PBEsol + Landauer transport predicts that the Cu-Cu contact between fcc (111) faces with interfacial N at 12 at/nm² (stack order from bottom to top, close-packed directions parallel, twin-related electrodes) (remark: the same calculation in r2SCAN missed its lab check on sharp joins of pure metals; an idealized interface; a lower structure may exist) has a RA product of 3.18 fΩ m², a R̄ of 78.0 % and a ballistic Landauer conductance per unit area of 0.2454 ×10¹⁵ S/m².
ωB97M-V/C-PCM//B3LYP-D4 predicts that the aqueous cleavage of the Si-O bond of Si(CH3)3-OSi(OH)3 (a cluster model of a silylated oxide or low-k film) by HF2⁻ (3 further explicit waters, etchant at 1 mol/L, associative path) (remark: this method missed its lab check) has a ΔG of the reactant complex vs. separated reactants (25 °C) of 12.5 kJ mol⁻¹, a G_rel of the intermediate (adduct, 25 °C, separated reactants as reference) of 89.8 kJ mol⁻¹ and a G_rel of the product complex (25 °C, reference: infinitely separated reactants) of 22.4 kJ mol⁻¹.
r2SCAN gives As on Si's site next to interstitial Si in diamond cubic Si in Fd-3m (charge +1, C1 but nearly Cs symmetry, atom: the defect's Si, with 6 Si and 1 As as neighbours) (remark: the structure may be metastable in r2SCAN; further local modes may be missing) an Einstein wavenumber ν̃_E in the stiffest direction with the remaining atoms held fixed of 345 cm-1, a ν̃_E (intermediate-stiffness axis, all other atoms fixed) of 235 cm-1, a ν̃_E (softest axis, all other atoms fixed) of 211 cm-1 and an Einstein frequency along the stiffest axis (all other atoms fixed, 64-site supercell, single k-point) of 362 cm-1.
r2SCAN predicts that an O dangling bond (backed by one Si) near the interface of SiO2 on Si(001) (3.8 Å into the amorphous SiO2 from interface 1, total charge 0, reaction: O-H → bare O + H on a nearby anion) (remark: one path at one site in one model; a route with other bond changes is lower; only H's modes are counted; not checked against measurements) has a ZPE(TS) − ZPE(initial state), H isotope of -0.101 eV, a change in forward barrier height due to zero-point energy, deuterated of -0.071 eV, a zero-point energy correction to the reverse barrier for hydrogen of -0.120 eV, a zero-point correction to the reverse barrier with deuterium of -0.085 eV, a zero-point energy correction to the reaction energy, with hydrogen of 0.020 eV and a ΔE_ZPE (reaction, D) of 0.014 eV.
ωB97M-V//ωB97X-D3(BJ) predicts that the gas-phase dissociation FeCp(OH)⁺ → FeCp⁺ + OH (remark: not checked against measurements; a ground state's spin is unsure; spin-contaminated) has a dissociation energy D_0 of 3.17 eV.
PBE0-D3(BJ) gives gaseous GeH3(tBu) a dipole moment μ of 0.84 D, a highest occupied molecular orbital eigenvalue, ε_HOMO of -7.67 eV, a calculated ε_LUMO − ε_HOMO of 7.39 eV, a vibrational zero-point energy of 378.5 kJ mol⁻¹, a S° at T = 298 K of 354 J/(mol K) and a harmonic wavenumber of the strongest infrared band of 2130 cm-1.
DLPNO-CCSD(T)/CBS//B3LYP-D4 plus ωB97M-V/SMD solvation predicts that the aqueous cleavage of the Si-O bond of Si(OSiH3)3-OH (a cluster model of SiO2) by HF (3 further explicit waters, etchant at 1 mol/L, associative path) (remark: this method missed its lab check) has a ΔG of the reactant complex vs. separated reactants (25 °C) of 28.3 kJ mol⁻¹, a free energy of TS1 with respect to the isolated reactants at 25 °C (Si–F formation with 2 H transfers) of 73.2 kJ mol⁻¹, a ΔG(INT1, adduct) at 25 °C relative to separated reactants of 60.6 kJ mol⁻¹, a free energy of the second transition state (2 hydrogen transfers) with respect to the isolated reactants at 25 °C of 67.9 kJ mol⁻¹, a relative free energy at 25 °C of the adduct formed as the second intermediate, with the sum of the isolated reactants set to zero of 30.3 kJ mol⁻¹ and a Gibbs free energy of TS3 (Si-O bond cleavage) relative to the separated reactants at 25 °C of 44.7 kJ mol⁻¹.
r2SCAN+rVV10 predicts that a BN/CuBiP2Se6 heterostructure (monolayer on polar monolayer) (√7×√7-on-1×1 heterostructure, rotation angle θ = 19°, misfit strain in the polar layer, which is polarized away from the BN on its Cu-free side) (remark: not checked against measurements) has an Eb of 14.65 meV/Å², an interlayer distance between facing atomic planes of 3.480 Å, an electric potential of the vacuum above relative to the vacuum below of -0.147 V and a charge transfer in electrons from the polar layer to BN of -5.37 ×10¹² cm⁻².
B2GP-PLYP-D3(BJ)//ωB97X-D3(BJ) predicts that the gas-phase dissociative ionization e⁻ + MnH(CO)2 → MnH(CO)⁺ + CO + 2 e⁻ (remark: not checked against measurements; a ground state's spin is unsure; spin-contaminated) has a thermochemical threshold Eth(0 K) of 7.07 eV.
harmonic transition-state theory on r2SCAN+rVV10//rev-vdW-DF2 predicts that the surface reaction CH3C(O)CHC(CH2)O* → CH3C(O)CHCCH2* + O* on the Si-terminated PtSi(011) surface (axes b < a < c) (remark: the same calculation in rev-vdW-DF2 missed its lab check on barriers) has a log10 of the forward rate coefficient in s⁻¹ at 200 °C of -0.6, a log10 of the forward rate coefficient in s⁻¹ at 300 °C of 2.0 and a log10 of the forward rate coefficient in s⁻¹ at 400 °C of 3.7.
r2SCAN-D4//PBE0-D3(BJ) predicts that the gas-phase reaction [GaH2(NH2)]2 → 2 GaH2(NH2) (remark: not checked against measurements) has a ΔH_diss at 298 K of 191.8 kJ mol⁻¹.
ωB97M-V//ωB97X-D3(BJ) predicts that gaseous RhI3⁺ (rearranged, cation of: rhodium triiodide) (remark: a ground state's spin is unsure) has a ground state multiplicity M of 2.
rev-vdW-DF2 predicts that (benzene)(1,3-cyclohexadiene)ruthenium adsorbed on Mo(110), with half a layer of O in threefold hollows (2×1) (undissociated, 0.89 molecules/nm²) (remark: not checked against measurements; partly dissociated, with a bond stretched by over 18%; at best metastable, as a reacted form is lower in r2SCAN+rVV10) has a ΔE_ads (negative means binding) of -0.78 eV.
ωB97X-D3(BJ) predicts that the gas-phase abstraction Si(CH3)3(N(CH3)2) + CH3 → Si(CH2)(CH3)2(N(CH3)2) + CH4 has a r(C–H) for the bond formed in the second product of 1.10 Å, a C-H Mayer BO (bond formed, product 2) of 1.00 and a Hirshfeld partial charge q(C) in the second product of -0.17 e.
r2SCAN-D4/SMD//B3LYP-D4 predicts that the aqueous reaction H3PO4 + SiH(OH)2(OSiH3) → P(O)(OH)2(OSiH(OH)2) + SiH3(OH) (undissociated molecules at 1 mol/L in pure water, no explicit solvent) (remark: checked against only a few measurements) has a free energy of reaction ΔGr (T = 25 °C) of 12.4 kJ mol⁻¹.
PBEsol gives vacancy-compensated Al-doped Hf0.5Zr0.5O2 (monoclinic, P21/c) with 6.25% Al on cation sites and 1.56% vacancies on O sites (fully relaxed Hf15Zr15Al2O63 supercell, one special quasi-random structure) (remark: not checked against measurements) a shortest pseudocubic lattice parameter of 5.109 Å, a pseudocubic lattice parameter bpc, with apc ≤ bpc ≤ cpc of 5.154 Å and a longest pseudocubic lattice parameter of 5.282 Å.